Task: estimate the r²SCAN-D4//ωB97X-D3(BJ) result for the product complex of the gas-phase ligand exchange Ir(acac)(cod) + TiCl4 → Ir(cod)Cl + Ti(acac)Cl3 (singlet; acac: acetylacetonate, cod: 1,5-cyclooctadiene) (remark: not checked against measurements).
Answer: H<sub>rel</sub> (298 K, separated reactants as zero) -106.1 kJ/mol

Task: estimate the optB88-vdW//rev-vdW-DF2 result for Al(N(CH<sub>3</sub>)<sub>2</sub>)2Cl* → Al(N(CH<sub>3</sub>)<sub>2</sub>)Cl* + N(CH<sub>3</sub>)<sub>2</sub>* on the Al-terminated NiAl(100) surface (remark: the same calculation in rev-vdW-DF2 missed its lab check).
Answer: activation barrier relative to the adsorbed reactant 0.84 eV and energy of the activated complex relative to the reactant in the gas phase -2.84 eV

Task: estimate the rev-vdW-DF2 result for an ordered monolayer of the silanetriol C6H3F5O3Si (O-H* + R-Si(OH)3 → O-Si(OH)2R* + H2O, R = pentafluorophenyl) on (0001) plane of low quartz (α-SiO<sub>2</sub>) with a silanol number of 9.7 OH/nm² (all geminal) (areal density 3.25 nm⁻², 2-molecule supercell) (remark: not checked against measurements; the silanes aren't cross-linked; includes a rearrangement of the surface).
Answer: reaction energy per molecule relative to the uncoated surface and gas-phase molecules (negative = favorable) -0.57 eV and grafting energy per unit area from the vapour onto the ungrafted surface (negative = favourable) -1.8 eV/nm²

Q: What does r²SCAN+rVV10 give for one Ne atom in LaAlO<sub>3</sub> glass (at one cell's bottleneck, in a ring of 1 Al, 3 La and 4 O atoms, centred 1.68 Å from the nearest atom of the undisturbed glass, closest contact Ne to O 2.40 Å, at the transition state) (remark: a learned potential made the glass; bonds of the glass change)?
A: The Ne Bader charge is -0.06 e, the max. atomic displ. (host atoms) is 1.00 Å, the distortion energy of the glass matrix is 0.90 eV and the residual strain energy E<sub>strain</sub> after removing the gas is 0.08 eV.

Q: What does DD-r²SCAN give for the point defect Ti<sub>Ga</sub> in beta-gallia (space group C2/m, no. 12) (Ga site with 6 O ligands, mean bond length 2.00 Å, net spin moment 0 μB when the charge is +1 and 1 μB when it is 0)?
A: The (+/0) defect level above the top of the valence band is 3.99 eV and the (+/0) defect level below the bottom of the conduction band is 1.55 eV.

Task: estimate the r²SCAN+rVV10 result for polar Pca2₁ ZrO<sub>2</sub> with cation-site La and anion-site Cl fractions of 6.25% and 3.12% respectively (cell relaxed to zero stress, single Zr<sub>30</sub>La<sub>2</sub>O<sub>62</sub>Cl<sub>2</sub> SQS, all units switched together via the tetragonal structure) (remark: not checked against measurements).
Answer: activation barrier for ferroelectric switching 73.8 meV per formula unit, ΔE between final and initial polarization states, E<sub>final</sub> − E<sub>initial</sub>, with dopants kept on their original sites 30.3 meV per formula unit and ferroelectric polarization P<sub>s</sub> along c, half of the total reversal 2P_s 51.0 μC/cm²

Task: estimate the transition-state theory with Eckart tunneling on ωB97M-V//ωB97X-D3(BJ) result for the gas-phase insertion pathway from CuI + SiCl<sub>2</sub> to Cu(SiCl<sub>2</sub>I) (remark: this method missed its lab check on rates; in ωB97M-V at 300 °C it's limited by collisions, so only an upper bound; overstated, as the saddle lies below the reactants; may be far slower at low pressure).
Answer: log₁₀ of the rate coefficient in cm³ molecule⁻¹ s⁻¹ at 100 °C in the high-pressure limit -9.6, log₁₀ of the rate coefficient in cm³ molecule⁻¹ s⁻¹ at 200 °C in the high-pressure limit -9.5, log₁₀ of the rate coefficient in cm³ molecule⁻¹ s⁻¹ at 300 °C in the high-pressure limit -9.5 and log₁₀ of the rate coefficient in cm³ molecule⁻¹ s⁻¹ at 400 °C in the high-pressure limit -9.4

Q: What does r²SCAN with half a core hole give for an O atom (neighbours Ga at 1.87 Å (which has 5 O), Ga at 1.91 Å (5 O), In at 2.25 Å (6 O)) in non-crystalline In-Ga oxide of metal composition In:Ga = 1:1 (pristine structure from quench run 6, 1 eV line broadening, absolute energy scale set by the measured peak of ZnO) (remark: such values missed their lab check; a learned potential made the glass)?
A: The O K-edge XANES onset energy at σ = 0.25 Mb is 531.78 eV, the O K-edge XAS centroid (528–548 eV) is 539.21 eV, the O K-edge NEXAFS peak position (1st of 3) is 534.5 eV, the O K-edge XAS peak position (peak 2 of 3) is 538.0 eV and the oxygen K-edge NEXAFS peak position (3rd peak out of 3) is 539.9 eV.

Task: estimate the binary-encounter-Bethe (BEB) theory on G0W0 levels//ωB97X-D3(BJ) result for gaseous SiH3Ph (name: phenylsilane) (remark: not checked against measurements).
Answer: electron energy at the ionization cross section maximum 68 eV

Q: What does DFT-HSE06 give for Ba on Zr's site in HfZrO4 (space group P-1) (an ordered alloy)?
A: The maximum stable charge state is 4 e and the lowest thermodynamically stable charge state is -2 e.

Task: estimate the DFT-PBEsol result for randomly placed Mo atoms on Ti sites in TiSi2 (space group Fddd) (6.2 per 100 lattice sites, or 19% of the Ti sites).
Answer: atomic RMSD from ideal lattice sites 0.02 Å and largest principal strain against the perfect crystal at equal volume, in any cell, uncertain by up to 2 points 0.3 %

Q: What does DFT-PBEsol give for vanadium (V, which isn't a vacancy) on Nb's site next to a vacancy of Nb in Nb (space group Im-3m) (in the lowest form on its migration path) (remark: this method missed its lab check)?
A: The relaxation volume ΔV<sub>rel</sub> is -12.3 Å^3.

Q: What does ωB97X-D3(BJ) give for the gas-phase protonolysis TS for Ga(CH<sub>3</sub>O)(CH<sub>3</sub>)<sub>2</sub> + CH<sub>3</sub>OH → Ga(CH<sub>3</sub>O)<sub>2</sub>(CH<sub>3</sub>) + CH<sub>4</sub> (singlet pathway)?
A: The length of the breaking Ga–C bond is 2.21 Å, the Mayer bond index of the breaking Ga···C bond is 0.56, the length of the breaking H–O bond is 1.24 Å, the Mayer bond index of the breaking H···O bond is 0.41, the bond-forming Ga···O distance is 1.97 Å and the Mayer bond order of the developing gallium–oxygen bond is 0.56.

Task: estimate the HSE06 ΔSCF on r²SCAN+rVV10 geometries result for an O atom (in HOZn; bonded to H and Zn, and to Hf of the surface) of the adsorbed product of the step O-ZnEt* + H2O → O-Zn(OH)* + C2H6 (earlier: ZnEt2 binds at O-H and loses Et as C2H6) on hydroxylated (-111) face of monoclinic-phase HfO<sub>2</sub> bearing 2.3 terminal and 2.3 bridging OH groups per square nanometer (adsorbed at a surface density of 0.76 × 10¹⁴ per cm²) (remark: its lab check passed, but had no case like this; the product may have lower forms).
Answer: BE(O 1s) relative to E<sub>vac</sub> of the surface prior to adsorption (single-line experimental calibration) 536.81 eV and E<sub>B</sub>(O 1s) − E<sub>B</sub>(substrate O 1s) 1.61 eV

Q: What does harmonic transition-state theory on RPBE//rev-vdW-DF2 give for AlI<sub>3</sub>(ad) → AlI<sub>2</sub>(ad) + I(ad) on Al/Ir-terminated IrAl(110) precovered with 3.9 × 10¹⁴ Al atoms/cm² (cell cross-section 1.02 nm^2) (remark: it may split as it lands; may be too fast, as any rise to the separated fragments isn't counted)?
A: The log10(k<sub>1</sub>/s⁻¹), forward step, T = 200 °C is 12.2, the log10(k<sub>1</sub>/s⁻¹), forward step, T = 300 °C is 12.2 and the log10(k<sub>1</sub>/s⁻¹), forward step, T = 400 °C is 12.3.

Task: estimate the LAK on r²SCAN geometries result for an O atom (bonded to 2 In and 1 Ga; 3.63 Å from the defect) at an O vacancy holding two H (charge 0; as two H on metals; the missing O was bonded to 3 In and 1 Ga; nearest metals Ga at 2.1 Å, In at 2.2 Å, In at 2.2 Å, In at 2.3 Å and In at 3.6 Å) in non-crystalline In-Ga oxide of metal composition In:Ga = 3:1 (remark: such values missed their lab check; a learned potential made the glass).
Answer: ¹⁷O quadrupolar coupling constant C_Q 4.06 MHz

Task: estimate the r²SCAN+rVV10 result for the band of the O-H stretch of hydrogen-bonded OH bonded to two Zn (one mode per cell) at the reacting site before the step O-H* + O-SiH2(NHtBu)* → (O)2SiH2* + tBuNH2 (earlier: SiH2(NHtBu)2 binds at O-H and loses NHtBu as tBuNH2) on a-InGaZnO<sub>4</sub> terminated by OH at an areal density of 6.9 nm⁻² (supercell cross-section 1.2 nm²) (remark: not checked against measurements; one small patch, and a learned potential made the glass).
Answer: per-cell infrared absorption intensity for light polarized normal to the surface 19 km/mol

Q: What does DFT-r2SCAN give for the point defect F<sub>i</sub> in trigonal Ni<sub>2</sub>Al<sub>3</sub> (space group P-3m1, no. 164) (with one Ni atom displaced off-site)?
A: The distance from the F defect atom to the nearest Ni site of the perfect lattice is 1.16 Å.

Q: What does r²SCAN-D4//ωB97X-D3(BJ) give for the gas-phase reaction Al(CH<sub>3</sub>)<sub>2</sub>Cl + HBr → Al(CH<sub>3</sub>)<sub>2</sub>Br + HCl (remark: the same calculation in ωB97M-V missed its lab check on activation energies; the saddle lies below the separated products)?
A: The Δ‡H at 298 K (singlet PES, referenced to separated reactants) is -31.2 kJ/mol.

Task: estimate the HSE06//r²SCAN+rVV10 result for the reaction N(surface) + 3/2 F2(g) → 3 F(surface) + 1/2 N2(g) on GaN(0001) with a 3:4 F:top-layer Ga ratio, after substitution of 3.8 N nm⁻² by 3 F apiece (1.05 nm^2 surface supercell) (remark: not checked against measurements; a rebuilt layer, which a real surface needn't reach; the polar slab has an unscreened field).
Answer: avg. reaction energy, zero to current coverage -9.85 eV

Q: What does r²SCAN with semicore states give for a Ga atom (bonded to 5 O at 1.87 to 2.05 Å) in amorphous indium gallium zinc oxide with an atomic ratio of In:Ga:Zn = 3:2:1 (quenched sample no. 7, free of defects) (remark: such values missed their lab check; a learned potential made the glass)?
A: The ⁷¹Ga quadrupole coupling constant (C_Q) is -16.3 MHz.

Q: What does harmonic transition-state theory on rev-vdW-DF2 give for the elementary step SiI<sub>3</sub>OC(CH<sub>3</sub>)(CHC(CH<sub>3</sub>)(O))* → acac* + SiI<sub>3</sub>* over the Co/Si-terminated CoSi<sub>2</sub>(110) slab (acac: acetylacetonate) (remark: this method missed its lab check on barriers; a lower, chelated state may have been missed; a lower path, on which other bonds change too, may exist)?
A: The log10(k<sub>1</sub>/s⁻¹), forward step, T = 200 °C is 7.7, the log10(k<sub>1</sub>/s⁻¹), forward step, T = 300 °C is 8.7 and the log10(k<sub>1</sub>/s⁻¹), forward step, T = 400 °C is 9.3.

Q: What does PBE0-D3(BJ)/SMD//B3LYP-D4 with no outer waters give for the aqueous conversion of [Zr(C6H10NO4)(OH)(H2O)2] (capped octahedral, singlet, ligand bound by 2 alcohol O, 1 amine N and 1 carboxyl O) to [Zr(C6H11NO4)(OH)2(H2O)] (pentagonal bipyramidal, singlet, ligand bound by 1 alcohol O, 1 alcohol OH, 1 amine N and 1 carboxyl O, protonated at coordinated alcohol O) (balanced by liquid water; ligand, in any protonation state: bicinate) (remark: not checked against measurements)?
A: The standard Gibbs energy change (ΔG°, 25 °C) is 2.3 kJ/mol.

Q: What does PBEsol on rescaled r²SCAN geometries give for an extra S atom in amorphous Ti35Al15N50 (in one cell, at the highest saddle of the easiest endless path, with nearby atoms Al 2.25, Al 2.33, Ti 2.34, Ti 2.58, Ti 2.79 Å away, without zero-point energy) (remark: not checked against measurements; one hop may have a higher saddle; for H in metallic glasses such barriers are mostly above the measured ones; a learned potential made the glass)?
A: The overall activation barrier per atom for permeation from triplet S<sub>2</sub> in the gas phase is 0.59 eV.

Q: What does DFT-r2SCAN give for tetragonal zirconium oxide (space group P4<sub>2</sub>/nmc, no. 137) (tetragonal structure, [110] uniaxial tensile stress, remaining stresses relaxed to zero) (remark: past the first instability in r2SCAN)?
A: The interatomic distance of the most elongated Zr-O neighbor pair at 5% strain in tension is 2.440 Å, the interatomic distance of the most elongated Zr-O neighbor pair at 7.5% strain in tension is 2.471 Å, the interatomic distance of the most elongated Zr-O neighbor pair at 10% strain in tension is 2.507 Å, the interatomic distance of the most elongated Zr-O neighbor pair at 12.5% strain in tension is 2.542 Å, the interatomic distance of the most elongated Zr-O neighbor pair at 15% strain in tension is 2.582 Å and the interatomic distance of the most elongated Zr-O neighbor pair at 17.5% strain in tension is 2.625 Å.

Task: estimate the binary-encounter-Bethe (BEB) theory on G0W0 levels//ωB97X-D3(BJ) result for gaseous Sn(vinyl) (name: vinyltin) (remark: not checked against measurements).
Answer: total EI cross section (50 eV) 10.5 Å², total EI cross section (70 eV) 10.4 Å², total EI cross section (100 eV) 9.52 Å², total EI cross section (200 eV) 7.01 Å², total EI cross section (500 eV) 3.89 Å² and total EI cross section (1000 eV) 2.31 Å²

Q: What does PBEsol at r²SCAN's lattice give for B on Si's site next to P on Si's site in 3C-SiC (space group F-43m) (3C polytype, charge 0, Cs symmetry, local vibrational mode: the 3rd highest of 4, in a phonon gap) (remark: its lab check passed, but had no case like this)?
A: The harmonic vibrational wavenumber is 707 1/cm.

Task: estimate the PBEsol ΔSCF on r²SCAN+rVV10 geometries result for a Cl atom (in AlCl2; bonded to Al, and to Ti of the surface; one of 2 alike) of the adsorbed product of the step AlCl3 → AlCl2* + Cl* on TiN(100) (clean surface) (adsorbed at a surface density of 0.86 × 10¹⁴ per cm²) (remark: its lab check passed, but had no case like this; the product may have lower forms).
Answer: E<sub>B</sub>(Cl 2p3/2) (E<sub>F</sub> = 0, calibrated to one experimental line) 199.42 eV

Q: What does RPBE give for tetragonal titanium monoaluminide (space group P4/mmm, no. 123) (L1_0, shear on (110) along [1-10] with the remaining stress components relaxed to zero)?
A: The Cauchy shear stress at 21% shear strain is 6.64 GPa, the Cauchy shear stress at 22.1% shear strain is 6.70 GPa, the Cauchy shear stress at 24.5% shear strain is 6.52 GPa and the Cauchy shear stress at 28% shear strain is 4.86 GPa.

Q: What does DFT-r2SCAN give for layered hexagonal (held flat) GaN with Be on 4.17% of the cation sites and Si on 4.17% of the cation sites (stress-free, one quasi-random Ga44Be2Si2N48 cell) (remark: not checked against measurements)?
A: The total energy difference with respect to the wurtzite phase is 488.6 meV per formula unit.

Q: What does r²SCAN-D4/SMD//B3LYP-D4 give for HF<sub>2</sub>⁻ attack on a SiF<sub>3</sub>-OSi(OH)F<sub>2</sub> cluster representing SiO<sub>2</sub> with Si–O bond rupture in aqueous medium (plus 3 explicit H2O, etchant conc. 1 M, proceeding associatively on a path other than the lowest found) (remark: this method missed its lab check; rough, as a constrained structure stands in for a saddle)?
A: The Gibbs free energy barrier at 25 °C (largest rise from the reactants or any preceding minimum) is 32.8 kJ/mol.

Q: What does RPBE on r²SCAN geometries give for Y migration by the vacancy mechanism in TaN (space group P-6m2) (on Ta's site, paired with a vacancy of Ta, rich limits set by the pure elements or spontaneous vacancies, ignoring other compounds) (remark: the same calculation in r2SCAN missed its lab check; diffusion in real samples may be far faster)?
A: The E<sub>a</sub> for diffusion, equilibrium c<sub>v</sub>, Ta-rich is 5.86 eV and the E<sub>a</sub> for diffusion, equilibrium c<sub>v</sub>, N-rich is 3.98 eV.